First-principles data

Ga on Hf's site near the interface of amorphous HfO2 on amorphous InGa3Zn2O8, 1.9 Å into the amorphous HfO2 from interface 1, at a site bonded to 6 O by DFT-HSE06 (remark: one site in one model; a metastable level; this method missed its lab check; includes rebonding) => vertical CTL (0 → -1) referenced to the VBM of a-InGa3Zn2O8 3.40 eV, E_rel (q: 0 → -1, after the vertical transition) 1.88 eV, ΔQ (0/-1) 15.7 amu^½ Å